DFT results

r2SCAN gives ScCoH6 [#12] a calculated bandgap energy of 1.5 eV.

PBE predicts that Ta3Fe2Si3C [#193] has a calculated bandgap energy of 0.0 eV.

r2SCAN gives K2Sr(O2)2 [#72] a calculated bandgap energy of 3.2 eV.

PBE predicts that KCrMoF7 [#11] has a calculated bandgap energy of 0.7 eV.

HSEsol predicts that MgZn2BeTe4 [#111] has a calculated bandgap energy of 2.6 eV.

HSE06 gives half-Heusler TiPdSn [#216] a calculated bandgap energy of 0.7 eV.

HSE06 gives NaHTe [P21/m] a calculated bandgap energy of 3.0 eV.

r2SCAN predicts that MgInF3 [#221] has a calculated bandgap energy of 3.1 eV.

HSE06 gives FeAsTe [#14] a calculated bandgap energy of 0.0 eV.

r2SCAN gives Rb2UPoO6 [Fm-3m] a calculated bandgap energy of 1.7 eV.

r²SCAN+rVV10 predicts that (NH4)2ReCl6 [Fm-3m] has a calculated bandgap energy of 1.6 eV.

r2SCAN predicts that CsAs2F7 [#12] has a calculated bandgap energy of 5.1 eV.